- α-cristobalite SiO2(101) with 4.9 Si-H per nm² and adsorbed NH2, coverage 0.61 per nm², reacted: its N on 1 Si, H came loose from the slab, and in the surface 1 Si-H bond opened: HSE06-D3//r²SCAN+rVV10 (remark: not checked against measurements; other products may be lower) reactive chemisorption energy, gas-phase reference (negative = exothermic) -0.92 eV
- SiMe3Cl adsorbed on hydroxylated α-Al2O3(1-102), with 4.1 terminal OH and 4.1 bridging OH per nm², coverage 0.82 per nm², reacted: split into SiC3H9 (on O) and Cl (on Al), 1 Si-Cl bond opened: RPBE-D3//r²SCAN+rVV10 (remark: not checked against measurements; other products may be lower) reactive chemisorption energy, gas-phase reference (negative = exothermic) -1.52 eV
- EtOH adsorbed on hydroxylated tetragonal SrTiO3(001), SrO-ended, with 3.3 OH that bridge two Sr and 3.3 lattice OH per nm², coverage 0.83 per nm², reacted: split into C2H5O (on Sr) and H (on O), 1 O-H bond opened: r²SCAN+rVV10 (remark: not checked against measurements; the real surface's reconstruction is left out; the surface is metastable, as it has a lower form; other products may be lower) reactive chemisorption energy, gas-phase reference (negative = exothermic) -1.22 eV
- SiH3(NiPr2) adsorbate on a clean GaN(10-10) substrate, coverage 1.01 per nm², reacted: split into SiC6H16N (on Ga and N) and H (on Ga), 1 Si-H bond opened: RPBE-D3//r²SCAN+rVV10 (remark: not checked against measurements; other products may be lower) reactive chemisorption energy, gas-phase reference (negative = exothermic) -2.81 eV